the aqueous conversion of [Hf(C6H4O2)(H2O)6]²⁺ (dodecahedral, singlet, ligand bound by 2 phenolic O) to [Hf(C6H5O2)(OH)(H2O)5]²⁺ (dodecahedral, singlet, ligand bound by 1 phenolic O and 1 phenolic OH, protonated at coordinated phenolic O) (balanced by liquid water; ligand, in any protonation state: catecholate) was studied in PBE0-D3(BJ)/SMD//B3LYP-D4 with no outer waters (remark: not checked against measurements), where its ΔG°(25 °C) equals 11.8 kJ/mol. the aqueous conversion of [Ca(SO4)(OH)(H2O)5]⁻ (distorted pentagonal bipyramidal, singlet, ligand bound by 1 sulfuryl O) to [Ca(SO4)(OH)(H2O)6]⁻ (dodecahedral, singlet, ligand bound by 1 sulfuryl O) (balanced by liquid water; ligand, in any protonation state: sulfate) was studied in r2SCAN-D4/SMD//B3LYP-D4 with no outer waters (remark: not checked against measurements), where its ΔG°(25 °C) equals 5.8 kJ/mol.